HISS run on near-interface V_O at Si(001)/SiO₂, interface model 2, 0.8 Å into the Si from interface 1, at a site bonded to 2 Si, Fermi level at the VBM of Si, against O2 molecules (remark: one site in one model; not checked against measurements) finished: formation energy, charge state 0 = 4.21 eV
HSE06 run on H interstitial near the amorphous Al₂O₃/amorphous InGaZn₄O₇ interface, distance to interface 2 = 3.9 Å, in a-InGaZn₄O₇, CN(O) = 1 at q = +1, CN(In) = 1 and CN(Zn) = 1 at q = -1, E_F - E_VBM(a-InGaZn₄O₇) = 0, μ referenced to H₂ molecules (remark: one site in one model; not checked against measurements) finished: formation energy, charge state 0 = 2.32 eV
HSE06 run on interstitial O₂ molecule in amorphous In-Ga-Zn oxide (In:Ga:Zn = 1:3:6), cavity-adjacent position occupied in the 0 charge state by spin-triplet O₂, both O atoms uncoordinated by metal, ε_F at the CBM, chemical potential taken from O₂ gas (remark: a learned potential made the glass; not checked against measurements, and a related check on crystals missed; without dispersion; one site in one model; includes a lasting rearrangement of the glass) finished: formation energy of the defect in the -2 charge state = -1.38 eV
RPBE//rev-vdW-DF2 run on Al(Me-amd) adsorbed on Al/Sc-terminated Al3Sc(111), Me-amd: N,N'-dimethylacetamidinate (remark: the same calculation in rev-vdW-DF2 missed its lab check) finished: energy of formation from Al(s), CH₄(g), NH₃(g) and H₂(g) = 4.53 eV
r²SCAN+rVV10//rev-vdW-DF2 run on SiHCl₂ on the Mo/Si-terminated (110) surface of tetragonal MoSi₂ (remark: the same calculation in rev-vdW-DF2 missed its lab check) finished: formation energy E_f with respect to gaseous HCl, SiH₄ and H₂ = -3.00 eV
RPBE//rev-vdW-DF2 run on CH₂NC on Si-terminated RhSi(011) (MnP prototype, axes b < a < c) (remark: the same calculation in rev-vdW-DF2 missed its lab check) finished: formation energy E_f with respect to gaseous CH₄, NH₃ and H₂ = 4.10 eV
HISS run on interstitial H near the interface of amorphous HfO2 on amorphous SiO2, 0.8 Å into the amorphous SiO2 from interface 1, bonded to 1 O at charge +1, bonded to 1 Hf at charge -1, Fermi level at the VBM of amorphous HfO2, against H2 molecules (remark: one site in one model; the H stays a proton, with its electrons on the stack's own atoms; not converged with the cell's size; not checked against measurements) finished: formation energy, charge state 0 = 1.99 eV
r²SCAN+rVV10//rev-vdW-DF2 run on MoBr on Si-terminated Mo₃Si(110) (remark: the same calculation in rev-vdW-DF2 missed its lab check) finished: formation energy referenced to solid Mo and gas-phase HBr and H₂ = -0.95 eV
HSE06 run on fluorine interstitial defect in amorphous In-Ga-Zn oxide of metal composition In:Ga:Zn = 3:1:2, fluoride site at q = -1, bond lengths F–Ga 1.83 Å and F–In 2.24 Å, E_F at the CBM, referenced to ½F₂ (remark: a learned potential made the glass; not checked against measurements; one site in one model) finished: formation energy of the defect in the -1 charge state = -2.87 eV
PBEsol run on ruthenium in No. 194, Ru self-interstitial, ruthenium split-interstitial pair on the ruthenium sublattice, minimum-energy dumbbell found (remark: not checked against measurements) finished: formation energy = 8.56 eV
RPBE//rev-vdW-DF2 run on CCCCC on Co/Si-terminated CoSi(100) (remark: the same calculation in rev-vdW-DF2 missed its lab check) finished: E_form using CH₄ gas and H₂ gas as references = 11.39 eV
rev-vdW-DF2 run on cyclo[CCCH(O)CHCHCH] adsorbed on Rh(211) (remark: this method missed its lab check) finished: formation energy E_f with respect to gaseous H₂O, CH₄ and H₂ = 6.07 eV